Ga3AlSb4 [Pmm2, #25] / HSE06 (remark: doubtful: it includes the strain energy of another functional's geometry) / ΔE_f -0.26 eV atom⁻¹
ZrMoAl6 [P4/mmm] / RPA@PBEsol (remark: doubtful: it includes the strain energy of another functional's geometry) / ΔE_f -0.40 eV atom⁻¹
Ag2TeS [Cmc21] / LDA / ΔE_f -0.01 eV atom⁻¹
NbIr [P2/m, #10] / r2SCAN / ΔE_f -0.56 eV atom⁻¹